DFT results

compound, space group, case, functional, remark, result
GaInAl2N4, "C2/m, No. 12", on the lattice of ScInAl2N4, PET-OMat-S (machine-learned potential), -, shear modulus (VRH average) 92.64 GPa; Hill Young's modulus E_H 233.9 GPa; ν_H 0.262; longitudinal acoustic velocity (polycrystalline average) 6.964 km s⁻¹; isotropic aggregate V_S 3.953 km s⁻¹; Debye characteristic temperature from elastic data 601.2 K
K2TeBrCl5, I4mm, +2.4% uniaxial strain along [100], PET-OMat-S (machine-learned potential), -, volume 33 Å³ per atom
GaAl4BP6, P3m1, -, PET-OMAD-S (machine-learned potential), -, shear modulus (VRH average) 45.53 GPa; Hill Young's modulus E_H 116.5 GPa; C11 149.1 GPa; C12 57.44 GPa; C13 48.82 GPa; C33 185.7 GPa
FrLiHgS2, "I-4m2, No. 119", -, PET-MAD-S 1.6 (machine-learned potential), -, wavenumber of the lowest-lying optical phonon at the Brillouin zone centre (negative if imaginary) 40.98 cm-1
MgTaAu6, "P4/mmm, No. 123", -, rev-vdW-DF2, -, E_form -0.1 eV/atom
FePt5, P4/mmm, -, PBEsol, doubtful, spin-orbit-induced magnetic anisotropy energy (positive for an easy axis) 0.192 meV per atom; uniaxial magnetocrystalline anisotropy constant K_u (positive for easy axis) 2.123 MJ/m³
VBAsO, P4/nmm, -, PBEsol, -, E_form -0.4 eV/atom
Cr2TaMoC4, "Pmm2, No. 25", +1.5% uniaxial strain along [010], r²SCAN, -, calculated band gap 0.0 eV